With PBEsol+D3(BJ), we obtain for 4H-SiC in P63mc (remark: doubtful: it includes the strain energy of another functional's geometry) a total-energy difference E − E_R3m of -1.02 meV/atom.